First-principles data

YPt5Si (P4/mmm, #123) by DFT (r2SCAN) (remark: metallic, and in good metals electrons carry most of the heat) => Pugh's ratio B/G 2.65, longitudinal sound velocity v_L 4.40 km/s, transverse sound velocity 2.20 km/s, average elastic wave velocity v_m 2.47 km/s, Debye temp. 289 K, κ_L,min 0.76 W/(m·K)
BaCrSn2Cl8 (P-1) by r2SCAN+U+rVV10 => formation enthalpy -1.56 eV per atom
WCl3 (P1) by r2SCAN+U+rVV10 => hole effective mass at 5° from the c axis 2.0 mₑ, m_h* at 17° from [1−10] 3.0 mₑ, m_h* (16° from b*) 14 mₑ
Y2PdPt3Ge4 (P-4m2, #115) by DFT (r2SCAN) => interband part of Im ε(ω) at a photon energy of 0.5 eV 56, interband part of Im ε(ω) at a photon energy of 0.75 eV 40, interband part of Im ε(ω) at a photon energy of 1 eV 31, interband part of Im ε(ω) at a photon energy of 1.25 eV 23, interband part of Im ε(ω) at a photon energy of 1.5 eV 18, interband part of Im ε(ω) at a photon energy of 2 eV 13
KCeNbO5 (C2/c, #15) by r2SCAN shifted to the HSE06 gap => n (λ = 589 nm, E nearly ⊥ bc) 1.84, index of refraction for b-polarized light (589 nm) 1.89, refractive index at 589 nm at 5° to the c axis 2.01
Co21Sn2B6 (Fm-3m, #225) by DFT (r2SCAN) => per-atom electron population of the occupied Co(3d) states 7.8, occupied Co 3d band center relative to the Fermi level -2.48 eV, per-atom electron population of the occupied Sn(5s) states 1.4, occupied Sn 5s band center relative to the Fermi level -8.84 eV, per-atom electron population of the occupied Sn(5p) states 3.0, occupied Sn 5p band center relative to the Fermi level -4.52 eV
Y6In2Ga (P-62m, #189) by DFT (r2SCAN) => DOS at the Fermi level 0.59 per eV per atom
Li3Ce2PuS6 (C2/m, #12) by DFT (r2SCAN) => per-atom electron population of the occupied S(3p) states 4.8, S 3p-band center vs. VBM (occupied states) -3.33 eV